First-principles data

[rev-vdW-DF2] Al(N(CH3)2) adsorbed on Al-terminated θ-CuAl2(001) precovered with 13.7 O per nm², 1.46 nm² cell (remark: the surface itself rearranges; the layer rearranges into a lower form than its reference; may include a further rebuilding of the surface): shortest Al(adsorbate)–Al(surface) bond length = 2.62 Å, d(Al–N) in the adsorbate = 1.77 Å, d(C–N) in the adsorbate = 1.45 Å
[rev-vdW-DF2] AlH(CH3)F adsorbed on the Al-terminated RuAl(100) surface: shortest Al(adsorbate)–Al(surface) bond length = 2.59 Å, minimum adsorbate–surface Al–Ru distance = 2.61 Å, minimum adsorbate–surface F–Al distance = 1.88 Å, minimum adsorbate–surface H–Al distance = 1.76 Å, d(Al–C) in the adsorbate = 1.97 Å, d(C–H) in the adsorbate = 1.10 Å
[rev-vdW-DF2] AlH(CH3) adsorbed on Al/Sc-terminated Al3Sc(111) (remark: some starts fell apart, so it may be short-lived): shortest Al(adsorbate)–Al(surface) bond length = 2.70 Å, minimum adsorbate–surface Al–Sc distance = 2.72 Å, minimum adsorbate–surface H–Sc distance = 2.03 Å, d(Al–C) in the adsorbate = 1.96 Å, d(C–H) in the adsorbate = 1.10 Å, d(Al–H) in the adsorbate = 1.68 Å
[rev-vdW-DF2] Al(CH3CH(CH2)CH3)2(CH3) adsorbed on Al-terminated Al3Ta(110) (remark: a bond is so stretched that an adsorbate may be little more than its pieces): shortest Al(adsorbate)–Al(surface) bond length = 2.62 Å, minimum adsorbate–surface Al–Ta distance = 2.76 Å, minimum adsorbate–surface C–Al distance = 2.11 Å, longest Al-C bond length in the adsorbate = 2.18 Å, longest C-C bond length in the adsorbate = 1.55 Å